C54 titanium disilicide in Fddd, orthorhombic, Ti-site K, 6.25% K-doped
functional: DFT (r2SCAN)
density of states within about 0.4 eV of the Fermi level: 0.363 states/eV per atom

CuGd3O6(110) surface in P-1, d_slab = 8.8 Å
functional: DFT (PBEsol)
remark: doubtful: the cells may differ in a second way, such as a distortion that only some of them made, so their differences needn't come from the stated change
mean distance to the nearest neighbour: 2.036 Å
distance between the film's outermost nuclei: 7.788 Å
shortest distance between two atoms: 1.824 Å

AgPd2Zn in Fm-3m, point defect Ag_Pd^0, 32-atom supercell
functional: DFT (LDA)
density of states within about 0.4 eV of the Fermi level: 0.262 states/eV per atom

Mg5S2Se2Te in Cm
functional: DFT (r2SCAN)
hole mass (harmonic mean over directions): 0.788 m_e
energy of mixing from Mg5Se4Te and Mg5S4Te in the I4/m structure: 5.262 meV/atom